a free-standing (010) film of 6 cation layers cut from monoclinic (P21/c) ZrO2, with 1 HF taken up on each face per 27 Å² cell; r2SCAN+rVV10 (remark: not checked against measurements); mean cation Bader charge in cation layer 1 (counted from the surface, mean of both faces): 2.68 e; mean cation Bader charge in cation layer 2 (counted from the surface, mean of both faces): 2.67 e; mean cation Bader charge in cation layer 3 (counted from the surface, mean of both faces): 2.67 e
reaction Ir(cod)(Cp)* → Ir(cyclo[CCH2CH2CHCHCH2CH2CH])(Cp)* + H* on Ir(211), cod: 1,5-cyclooctadiene; optB88-vdW//rev-vdW-DF2 (remark: the same calculation in rev-vdW-DF2 missed its lab check); activation barrier from the adsorbed reactant: 0.40 eV; energy of the transition state relative to the gas-phase reactant: -1.84 eV
Sr-substituted polar orthorhombic HfO$_2$ with Sr on 3.12% of cation sites and 1.56% of the O sites vacant to compensate it, film orientation (111), biaxial strain 0%, one Hf$_{31}$SrO$_{63}$ SQS, switching path: uniform, via tetragonal; DFT-LDA (remark: not checked against measurements; the tetragonal structure is distorted); switching barrier: 64.7 meV per formula unit; energy of the reversed state relative to the start, with the dopants left in place: 28.4 meV per formula unit; spontaneous polarization (half the charge switched along c): 52.0 μC/cm²
adsorbed SiH$_2$OCH(CH$_2$N(CH$_3$)$_2$)(CH$_3$) on δ-Ni$_2$Si(100) (Ni termination, lattice parameters b < a < c); rev-vdW-DF2; net Bader charge on the adsorbate: 0.18 e; work function change on adsorption (one adsorbate per 1.05 nm²): -0.82 eV; highest harmonic wavenumber of the adsorbate: 3099 cm-1